Simulation summary

compound; symmetry; case; experiment; method; result
IrAg3; Cmmm, orthorhombic; at 4 GPa; -; r2SCAN; "electronic DOS in a window of about ±0.2 eV centered on the Fermi energy 0.571 states/eV per atom; average electron speed at the Fermi level 5.656 10⁵ m/s"
Nb3Sb; Pm-3n, cubic; +2% biaxial strain in the (111) plane; -; r²SCAN+rVV10; electronic DOS in a window of about ±0.2 eV centered on the Fermi energy 0.516 states/eV per atom
VReSTe3; P3m1; at 2 GPa; -; rev-vdW-DF2; electronic DOS in a window of about ±0.2 eV centered on the Fermi energy 0.933 states/eV per atom
CoAgCu2; R-3m, rhombohedral; -; -; PBEsol; "electronic DOS in a window of about ±0.2 eV centered on the Fermi energy 0.710 states/eV per atom; average electron speed at the Fermi level 4.151 10⁵ m/s; spin polarisation near the Fermi level -55.28 %; maximum local spin moment 1.601 μ_B; Drude plasma energy ħω_p averaged over directions 6.498 eV; intraband plasma frequency ω_p (E ∥ ab) 6.601 eV"
nickel; Fm-3m, cubic; -; ordered moment 0.6 μB (fcc, for Ni, 0 K, neutron diffraction); AM05; "electronic DOS in a window of about ±0.2 eV centered on the Fermi energy 1.663 states/eV per atom; average electron speed at the Fermi level 2.857 10⁵ m/s; spin polarisation near the Fermi level -79.21 %; maximum local spin moment 0.644 μ_B"
PdCo2; P-3m1; -; -; PW91; "electronic DOS in a window of about ±0.2 eV centered on the Fermi energy 0.829 states/eV per atom; average electron speed at the Fermi level 3.879 10⁵ m/s; spin polarisation near the Fermi level -60.04 %; maximum local spin moment 1.800 μ_B"
HfPtSe4; P-3m1, trigonal; -; -; LDA; electronic DOS in a window of about ±0.2 eV centered on the Fermi energy 0.162 states/eV per atom
SrCa; Pmma, orthorhombic; -; -; PBEsol; "electronic DOS in a window of about ±0.2 eV centered on the Fermi energy 1.242 states/eV per atom; average electron speed at the Fermi level 2.323 10⁵ m/s; G_H 8.40 GPa; Hill Young's modulus E_H 21.18 GPa; isotropic Poisson ratio (VRH) 0.260; aggregate compressional wave velocity V_P 3.363 km/s"